rev-vdW-DF2 gives the surface reaction CH3C(CH)C(CH3)CHO_ads → CH3C(C)C(CH3)CHO_ads + H_ads on single-crystal Ru(10-15) (remark: this method missed its lab check) an activation barrier from the adsorbed reactant of 0.12 eV.
r2SCAN+rVV10//rev-vdW-DF2 gives CC(O)CC(C)O* → CC(O)CCO* + C* on Mo(321) (remark: the same calculation in rev-vdW-DF2 missed its lab check) an activation barrier from the adsorbed reactant of 1.21 eV.
rev-vdW-DF2 predicts that EtCp* → cyclo[C(CHCH3)CHCHCHCH]* + H* on Rh(211) (remark: this method missed its lab check) has an activation barrier from the adsorbed reactant of 0.36 eV.
rev-vdW-DF2 predicts that the H-elimination step cyclo[CCCH2CH2CCHCH2CH2]* → cyclo[CCCH2CH2CHCCH2CH]* + H* on an Ir(211) slab (remark: this method missed its lab check) has an activation barrier from the adsorbed reactant of 0.73 eV.
optB88-vdW//rev-vdW-DF2 gives N(CH3)2(ads) → CH3NCH2(ads) + H(ads) on C54-TiSi2(131) (Si/Ti termination, a < b < c) (remark: the same calculation in rev-vdW-DF2 missed its lab check) an activation barrier from the adsorbed reactant of 1.20 eV.